DFT results

According to LAK, SnAsO₄ (space group I4̄m2) has a density of electronic states g(E) within roughly 0.2 eV on either side of the Fermi level of 0.128 states/eV per atom.
At the WC level, MoC₂ (space group P6/mmm) (using the MoB₂ cell parameters) shows a density of electronic states g(E) within roughly 0.2 eV on either side of the Fermi level of 0.695 states/eV per atom and a mean Fermi speed of 6.005 10⁵ m/s.
According to LDA, Ni₂CuAl₄ (space group R3̄m) has a density of electronic states g(E) within roughly 0.2 eV on either side of the Fermi level of 0.472 states/eV per atom.
According to rMS-RPBEl, Ta2Nb2VC5 (space group R3m) (-0.75% biaxial strain in the (0001) plane) has a density of electronic states g(E) within roughly 0.2 eV on either side of the Fermi level of 0.377 states/eV per atom.
According to PBEsol, Hg3SnS4 (space group Pm-3m) has a density of electronic states g(E) within roughly 0.2 eV on either side of the Fermi level of 0.189 states/eV per atom, a Hill shear modulus of 27.63 GPa, a Young's modulus (Voigt–Reuss–Hill average) of 74.03 GPa, a c11 of 124.1 GPa, a c12 of 53.39 GPa and a c44 of 23.41 GPa.
At the r2SCAN level, LaPtGaSi (space group Cmcm) shows a density of electronic states g(E) within roughly 0.2 eV on either side of the Fermi level of 0.404 states/eV per atom, a Hill shear modulus of 57.51 GPa, a Young's modulus (Voigt–Reuss–Hill average) of 146.7 GPa, a Poisson's ratio (Hill) of 0.276, a polycrystalline longitudinal elastic wave velocity v_l of 4.616 km/s and an aggregate shear-wave velocity V_S of 2.568 km/s.
According to r2SCAN, KTcCl₆ (space group R3̄m) has a density of electronic states g(E) within roughly 0.2 eV on either side of the Fermi level of 1.374 states/eV per atom.
At the LDA level, VP4 (space group C2/c) (+1.5% biaxial strain in the (100) plane, other dimensions held) shows a density of electronic states g(E) within roughly 0.2 eV on either side of the Fermi level of 0.506 states/eV per atom.